DFT results

With r2SCAN on r2SCAN+rVV10 geometries, we obtain for 2H-WSe$_{2}$ (P63/mmc) substitutionally doped with vanadium to 3.2×10²⁰ cm⁻³ (2% of the tungsten sites) (bulk layered crystal, periodic array of neutral dopants, at the undoped r2SCAN+rVV10 lattice, no spin-orbit coupling) (remark: not checked against measurements; the sampled k-points may miss some valleys) an ε$_{v}$ − ε$_{F}$ for the undoped host with a jellium background at matched hole concentration of 0.199 eV.

With LAK on r2SCAN geometries, we obtain for an O atom (bonded to 4 In; 3.84 Å from the defect) at an O vacancy (charge 0; the missing O was bonded to 4 In; nearest metals In at 2.1 Å, In at 2.2 Å, In at 2.6 Å, In at 2.7 Å and Zn at 3.3 Å) in amorphous In-Zn oxide (In:Zn = 5:1) (remark: such values missed their lab check; a learned potential made the glass; the structure isn't a minimum in HSE06) a ¹⁷O quadrupolar coupling constant C_Q of -2.58 MHz.

With PBE0-D3(BJ)//ωB97X-D3(BJ), we obtain for the PHCl + H⁺ + 2e⁻ channel in the electron ionization of gas-phase PH$_{2}$Cl (remark: not checked against measurements) a thermochemical onset at 0 K of 16.76 eV.

With LDA on r2SCAN+rVV10 geometries, we obtain for a substrate-free Hf$_{0.5}$Zr$_{0.5}$O$_{2}$ film with a thickness of 8 cation layers, cut parallel to the (001) plane of the polar Pca21 crystal (polar axis c, Hf and Zr in alternate planes, with 2 H2O taken up on each face and 1 × (H⁺ taken off on the positive face and H⁺ added on the negative face) per 26 Å² cell) (remark: not checked against measurements; rough, as the bare film leaves this phase) a ΔE$_{ads}$ per cell for H$_{2}$O on the clean film (negative for exothermic adsorption) of -8.671 eV.

Calculations on the Br–vacancy complex in Rh [Fm-3m] (Br next to 12 Rh, including the vacancy's formation, Br taken from Br2 gas) with r2SCAN+rVV10 on rescaled r2SCAN geometries (remark: not checked against measurements) yield an E$_{sol}$ (no ZPE) of 2.77 eV and a heat of solution with the ZPE correction calculated in r2SCAN of 2.77 eV.

With ωB97M-V//r2SCAN+rVV10, we obtain for pyridine adsorbed on bare monoclinic HfO2(-111) (coverage 0.76 per nm², intact) an adsorbate binding energy E$_{b}$ (more negative = stronger binding) of -1.55 eV.

Calculations on an O atom (bonded to 1 In, 1 Ga and 2 Zn; 3.76 Å from the defect) at interstitial H (charge +1; as a hydroxyl; nearest metals Zn at 2.3 Å, In at 2.6 Å, Ga at 2.6 Å, Zn at 2.7 Å and In at 3.0 Å) in a-InGaZnO$_{4}$ (cooling rate 270 K/ps) with r2SCAN (remark: such values missed their lab check; a learned potential made the glass) yield a ¹⁷O quadrupolar coupling constant C_Q of 2.61 MHz and a η$_{Q}$ of 0.40.

Calculations on the reaction N-Si(SiCl3)Cl2* + H → N-Si(SiCl3)Cl* + HCl (ligand's removal by a hydrogen atom; following N-H* + Si2Cl6 → N-Si(SiCl3)Cl2* + HCl; the grafted Si is bonded to one NH of the surface; SiCl3 = trichlorosilyl) on β-Si$_{3}$N$_{4}$(0001) bearing 6.0 NH$_{2}$ groups and 6.0 NH groups per nm² (1.50 nm² cell) with rev-vdW-DF2//r2SCAN+rVV10 (remark: not checked against measurements) yield a ΔE$_{ads}$ before reaction (negative if bound) of -0.12 eV, a reaction energy from separated reactants to separated products of -0.13 eV, a reaction energy excluding product desorption (separated reactants to adsorbed products) of -0.26 eV and a product desorption energy of 0.14 eV.

With PBE0-D3(BJ)//ωB97X-D3(BJ), we obtain for the gas-phase ion-pair formation e⁻ + PH(iPr) → P(iPr)⁺ (rearranged) + H⁻ + e⁻ (remark: not checked against measurements) a thermochemical onset at 0 K of 10.43 eV.

Calculations on the electron-induced dipolar dissociation of gaseous CHF$_{2}$Cl into H⁻ and CF$_{2}$Cl⁺ with ωB97M-V//ωB97X-D3(BJ) (remark: not checked against measurements) yield a thermochemical onset at 0 K of 11.93 eV.

Calculations on the aqueous oxidation of the Si-Si bond of Si(OH)-Si across the dimer of a nine-atom cage cut from Si(100) and capped with H (a cluster model of silicon) by H2O2 (3 further explicit waters, etchant at 1 mol/L, multistep oxidation) with PBE0-D3(BJ)/SMD//B3LYP-D4 (remark: this method missed its lab check) yield a free energy of activation ΔG$_{act}$ (25 °C, max. rise from reactants or any prior minimum) of 78.4 kJ/mol and a log10 of the pseudo-first-order Eyring rate constant per bond in s⁻¹ at 25 °C and 1 mol/L etchant of -0.9.

Calculations on a C atom (bonded to H, C and N; one of 2 alike) of intact adsorbed 1,3-dimethylimidazol-2-ylidene on Si(100)-(2×1), with one Cl on each dimer atom (coverage 0.85 per nm²) with PBEsol ΔSCF on r2SCAN+rVV10 geometries (remark: not checked against measurements; a bond of the surface opens; less sure, as electrons probably drifted into a level that the hole pulls down) yield a core-level C 1s binding-energy shift (relative to C bonded to H, C and N in gaseous IMe) of 0.80 eV.

Calculations on an O atom (neighbours Zn at 1.83 Å (which has 3 O), In at 2.07 Å (6 O), In at 2.08 Å (5 O); 2.52 Å from the defect) at an O vacancy holding two H (charge +1; as two H on metals; the missing O was bonded to 2 In, 1 Ga and 1 Zn; nearest metals In at 2.1 Å, In at 2.1 Å, Ga at 2.3 Å, Zn at 2.8 Å and Ga at 3.3 Å) in amorphous 3:1:2 indium-gallium-zinc oxide with HSE06 on r2SCAN geometries (remark: a learned potential made the glass; this form is never the stable one in HSE06) yield a l = 0 component of the spin population in the atom's PAW augmentation sphere of 0.003 electrons and a l = 1 projected spin population in the atom's PAW augmentation sphere of 0.123 electrons.

Calculations on the gas-phase reaction HF + cyclo[CH2SiH2CH2SiH2] → CH3SiH2CH2SiH2F (second reactant: a molecular model of a carbosilane ring of two Si; surface modeled: a low-k organosilicate) with ωB97X-D3(BJ) yield a reaction entropy change ΔS at 298 K and a pressure of 1 bar of -106.3 J/(mol K) and a ZPE contribution to the enthalpy of reaction of 12.3 kJ/mol.

Calculations on the reaction O-[C4H12NSi]* + Ta(NMe2)5 → O-Ta(NMe2)4* + [C4H12NSi]NMe2 (Ta(NMe2)5 = pentakis(dimethylamido)tantalum) at a full inhibitor layer of bis(dimethylamino)dimethylsilane (bound by SiMe2(NMe2)2 + H* → SiC4H12N* + C2H7N; 2.1 per nm²), less one molecule per cell, on amorphous SiO$_{2}$ with 4.1 OH/nm² (1.45 nm² cell, gas at 10 Pa) with transition-state theory on rev-vdW-DF2//r2SCAN+rVV10 (remark: not checked against measurements; from a constrained structure, not a true saddle; one patch of a glass that a learned potential made; the reference layer relaxed to a lower form; the slab has a lower form; with estimated vibrations) yield a log10 of the site-normalized net reaction rate in s⁻¹ at 150 °C, with competing channels neglected of -16.1, a log10 of the site-normalized net reaction rate in s⁻¹ at 250 °C, with competing channels neglected of -13.3 and a log10 of the site-normalized net reaction rate in s⁻¹ at 350 °C, with competing channels neglected of -11.4.

With r2SCAN ΔSCF on HSE06 geometries, we obtain for a Zr atom (bonded to 1 H at 1.89 Å and 6 O at 2.08 to 2.33 Å; bonded to the added H; 1.6 Å into the amorphous ZrO2 from the interface) at interstitial H (charge -1; 0.3 Å into the amorphous ZrO2 from the interface) in a stack of bilayer of a-ZrO$_{2}$ on top of a-Al$_{2}$O$_{3}$ (remark: atoms' shifts narrowly missed their lab check; one small model of the interface) a Zr 3d chemical shift relative to the same atom in the absence of the defect of -0.62 eV.

With LAK on r2SCAN geometries, we obtain for an O atom (neighbours In at 2.12 Å (which has 5 O), In at 2.13 Å (5 O), In at 2.28 Å (5 O), In at 2.45 Å (5 O); 2.85 Å from the defect) at an O vacancy (charge +1; the missing O was bonded to 2 In, 1 Ga and 1 Zn; nearest metals In at 2.1 Å, Zn at 2.3 Å, In at 2.6 Å, In at 3.2 Å and Ga at 3.2 Å) in amorphous 5:1:3 indium-gallium-zinc oxide (remark: not checked against measurements; a learned potential made the glass; it may ionize in a larger cell; this form is never the stable one in HSE06) an isotropic component of the ¹⁷O hyperfine tensor of -63.9 MHz, a ¹⁷O hyperfine principal value (smallest in magnitude) of -57.2 MHz, a ¹⁷O HFC tensor principal value of intermediate magnitude of -57.3 MHz and a largest-magnitude principal component of the oxygen-17 hyperfine interaction of -77.1 MHz.

Calculations on the reaction of H$_{3}$PO$_{4}$ with InCl$_{2}$(H$_{2}$O)–SbH$_{2}$ (model compound for InSb) that cleaves the In–Sb linkage in aqueous solution (3 further explicit waters, etchant at 1 mol/L, a path on which the metal first binds the new group) with LC-ωPBE-D3(BJ)/SMD//B3LYP-D4 (remark: this method missed its lab check; includes the metal's uptake of water; the metal may hold too few waters) yield a relative free energy of the product complex (PC) at 25 °C, with the sum of the isolated reactants set to zero of 26.3 kJ/mol.

With ωB97M-V//ωB97X-D3(BJ), we obtain for the gas-phase dissociation Ta(NEt)Br3⁺ → Ta(NEt)Br2 + Br⁺ (remark: not checked against measurements) a 0 K dissociation energy of 6.74 eV.

Calculations on the second transition state in the aqueous cleavage of the Si-N bond of Si(OSiH3)2(OH)-NHSiH3 (a cluster model of silicon oxynitride) by acid hydrolysis with H3O⁺ (3 further explicit waters, etchant at 1 mol/L, associative path; at this point: Si-N breaks and H transfer) with B3LYP-D4/C-PCM yield a Si–N_LG distance (LG: leaving group) of 2.524 Å and a magnitude of the imaginary wavenumber of 162 cm^-1.

With PBEsol on rescaled r2SCAN geometries, we obtain for a freestanding 1.55-nm-diameter nanowire oriented along the [110] direction of Al$_{3}$Sc [Pm-3m] (64 atoms per repeat, as Al48Sc16) (remark: this method missed its lab check on elements' work functions) a Φ of 3.97 eV.

With r2SCAN+rVV10//rev-vdW-DF2, we obtain for CH$_{2}$CO/Mo(110) (remark: the same calculation in rev-vdW-DF2 missed its lab check) an adsorption energy ΔE$_{ads}$ (exothermic negative) of -3.07 eV and a formation energy w.r.t. CH$_{4}$(g) + H$_{2}$O(g) + H$_{2}$(g) of 1.22 eV.

With B2GP-PLYP-D3(BJ)//ωB97X-D3(BJ), we obtain for the gas-phase atomization of WO to W + O (remark: not checked against measurements; includes a large, rough spin-orbit shift; a ground state's spin is unsure) a ΔE$_{diss}$(0 K) of 7.63 eV.

With r2SCAN + T-matrix and Boltzmann transport, we obtain for Cr on the Ga site (CrGa) in wurtzite GaN (charge +1, 2 unpaired electrons, no free-carrier scattering, 1e20 defects/cm³, averaged over directions) (remark: this method missed its lab check on dopants that give free carriers; leaves out scattering by the defect's spin or reorientation; the change in the bonds probably reaches beyond the atoms calculated) a lattice thermal conductivity κ$_{L}$ at 300 K in the mass-only approximation for defect scattering of 213 W/(m K).